Computed values

amorphous oxide with a metal composition of In:Ga:Zn = 1:3:6, Zn atom (bonded to 4 O; 3.32 Å from the defect) at an O vacancy with one H 3.7 Å away (charge -1; as H on metal; the missing O was bonded to 1 Ga and 3 Zn; the metals nearest to the vacant site are Ga at 1.3 Å, Ga at 1.7 Å, Zn at 2.3 Å, Zn at 3.3 Å and Zn at 3.4 Å) by LAK on r2SCAN geometries (remark: such values missed their lab check; a learned potential made the glass; metals trap two of the electrons, and in HSE06 such forms are almost never as stable as charge +1) => ⁶⁷Zn C_Q 10.9 MHz
amorphous In-Zn mixed oxide with a molar In-to-Zn ratio of 1:5, Zn atom (bonded to 4 O at 1.98 to 2.03 Å), quenched structure 5, no defects by LAK on r2SCAN geometries (remark: such values missed their lab check; a learned potential made the glass) => ⁶⁷Zn C_Q 21.8 MHz
amorphous Ga-Zn oxide (Ga:Zn = 1:5), Zn atom (bonded to 4 O; 3.06 Å from the defect) at interstitial H (charge +1; as a hydroxyl; nearest metals Zn at 2.4 Å, Zn at 2.6 Å, Zn at 3.1 Å, Ga at 3.1 Å and Zn at 3.1 Å) by r2SCAN (remark: such values missed their lab check; a learned potential made the glass) => ⁶⁷Zn C_Q 15.7 MHz, electric field gradient asymmetry parameter 0.36
amorphous In-Zn mixed oxide with a molar In-to-Zn ratio of 1:2, Zn atom (bonded to 4 O at 1.96 to 2.01 Å) (the higher in coupling of 2 such), quenched structure 6, no defects by r2SCAN with semicore states (remark: such values missed their lab check; a learned potential made the glass) => ⁶⁷Zn C_Q 34.6 MHz
low-density amorphous structure of InGaZnO₄ at 4.75 grams per cubic centimetre, Zn atom (bonded to 4 O; 2.04 Å from the defect) at an O vacancy with one H 4.1 Å away (charge +1; as H on metal; the missing O was bonded to 2 Ga and 1 Zn; the metals nearest to the vacant site are Zn at 2.0 Å, Ga at 2.5 Å, Ga at 3.3 Å, In at 3.6 Å and In at 3.7 Å) by LAK on r2SCAN geometries (remark: such values missed their lab check; a learned potential made the glass; includes a lasting rearrangement of the glass) => ⁶⁷Zn C_Q -32.2 MHz
amorphous In-Ga-Zn oxide (In:Ga:Zn = 2:1:3), Zn atom (bonded to 4 O; 3.97 Å from the defect) at interstitial H (charge +1; as a hydroxyl; nearest metals Zn at 2.4 Å, In at 2.7 Å, In at 2.7 Å, Zn at 2.9 Å and Zn at 3.0 Å) by r2SCAN (remark: such values missed their lab check; a learned potential made the glass) => ⁶⁷Zn C_Q 15.2 MHz, electric field gradient asymmetry parameter 0.75
amorphous Ga-Zn mixed oxide with a molar Ga-to-Zn ratio of 1:1, Zn atom (bonded to 3 O; to 4 O without the defect; 1.82 Å from the defect) at an O vacancy (charge 0; the missing O was bonded to 4 Zn; nearest metals Zn at 1.8 Å, Zn at 1.8 Å, Zn at 1.9 Å, Zn at 3.0 Å and Ga at 3.3 Å) by HSE06 on r2SCAN geometries (remark: such values missed their lab check; a learned potential made the glass) => ⁶⁷Zn C_Q 23.5 MHz
amorphous oxide with a metal composition of In:Ga:Zn = 1:1:2, Zn atom (bonded to 4 O; 2.41 Å from the defect) at interstitial H (charge -1; as a hydroxyl; nearest metals Zn at 2.4 Å, Zn at 2.5 Å, Zn at 2.6 Å, Zn at 2.7 Å and In at 2.8 Å) by HSE06 on r2SCAN geometries (remark: such values missed their lab check; a learned potential made the glass; it may ionize in a larger cell; metals trap two of the electrons, and in HSE06 such forms are almost never as stable as charge +1) => ⁶⁷Zn C_Q -32.3 MHz
amorphous Ga-Zn mixed oxide with a molar Ga-to-Zn ratio of 1:2, Zn atom (bonded to 4 O; 3.86 Å from the defect) at an O vacancy holding one H (charge -1; as H on metal; the missing O was bonded to 2 Ga and 1 Zn; nearest metals Zn at 1.8 Å, Ga at 1.9 Å, Ga at 2.1 Å, Zn at 2.7 Å and Ga at 3.4 Å) by r2SCAN (remark: such values missed their lab check; a learned potential made the glass; metals trap two of the electrons, and in HSE06 such forms are almost never as stable as charge +1) => ⁶⁷Zn C_Q 18.2 MHz, electric field gradient asymmetry parameter 0.09
amorphous oxide with a metal composition of In:Ga:Zn = 5:1:6, Zn atom (bonded to 4 O; 3.78 Å from the defect) at an O vacancy holding one H (charge -1; as H on metal; the missing O was bonded to 1 In, 1 Ga and 2 Zn; nearest metals Ga at 1.5 Å, Zn at 1.9 Å, In at 2.0 Å, Zn at 2.7 Å and Zn at 2.8 Å) by LAK on r2SCAN geometries (remark: such values missed their lab check; a learned potential made the glass; it may ionize in a larger cell; metals trap two of the electrons, and in HSE06 such forms are almost never as stable as charge +1) => ⁶⁷Zn C_Q -19.5 MHz
amorphous oxide with a metal composition of In:Ga:Zn = 2:3:1, Zn atom (bonded to 4 O; 3.71 Å from the defect) at an O vacancy (charge 0; the missing O was bonded to 1 In and 2 Ga; nearest metals Ga at 1.6 Å, In at 1.7 Å, Ga at 2.8 Å, Ga at 3.2 Å and Ga at 3.6 Å) by LAK on r2SCAN geometries (remark: such values missed their lab check; a learned potential made the glass; includes a lasting rearrangement of the glass) => ⁶⁷Zn C_Q 21.4 MHz
amorphous In-Zn oxide (In:Zn = 1:3), Zn atom (bonded to 4 O; 3.64 Å from the defect) at an O vacancy (charge +2; the missing O was bonded to 2 In and 2 Zn; nearest metals Zn at 2.3 Å, Zn at 2.4 Å, In at 2.5 Å, In at 2.6 Å and Zn at 2.9 Å) by LAK on r2SCAN geometries (remark: such values missed their lab check; a learned potential made the glass) => ⁶⁷Zn C_Q 11.9 MHz